Computed values

Mg1 S3 Se1 Zn3(11-20) surface (#160), 7.9 Å film by PET-OMAD-S (machine-learned potential) → specific surface energy 0.45 J/m²
FeB-type TiSi(001) surface, 5.0 Å film by DFT-PBE → N(E) within ~0.2 eV of E_F 1.231 states/eV per atom
Ge3 N8 Si3 (#9) by DFT-PBEsol → bulk modulus B_0 199 GPa
Al2 Co1 Pt1(110) surface (#123), 4.2 Å film by DFT-PBE → vacuum work function 4.91 eV
Ag2Cd (P63/mmc) by PBE+D4 → N(E) within ~0.4 eV of E_F 0.329 states/eV per atom
spinel CdCr2S4, neutral Cr_Cd center, 28-atom cell by DFT (LDA) (remark: doubtful: the moment doesn't fit the electron count, so bands are partly filled on this k-mesh) → total spin magnetic moment of the cell 27.89 Bohr magnetons, largest on-site spin moment 3.436 Bohr magnetons
RuFe2Ni3 (P4/mmm) by DFT-PBE → N(E) within ~0.4 eV of E_F 0.956 states/eV per atom, spin polarisation in the vicinity of the Fermi level -24.53 %, largest on-site spin moment 2.781 Bohr magnetons
C5 Mo1 Si4 (#156), neutral C_Si center (site 2 of 4), 40-atom cell by DFT-PBE (remark: doubtful: the average over energy may be far from the value at the Fermi level itself, and can even change the other way) → N(E) within ~0.4 eV of E_F 0.231 states/eV per atom